DFT results

Calculations on B2GaInN3Sb in Cm with r²SCAN yield an average first-shell bond length around the N site of 1.666 Å.